Task: estimate the HSE result for substitutional Zr on the Al site adjacent to substitutional Y on the Al site in 2H-AlN (charge -1, spin 1, about Cs symmetry, nucleus: Al with 4 N at 1.86 to 1.89 Å, 2.91 Å from the atom with the most spin, mean of 2 alike) (remark: sensitive to the k-mesh; the sign means little, as η is near 1).
Answer: ²⁷Al quadrupolar coupling constant -3.35 MHz and ηQ 0.90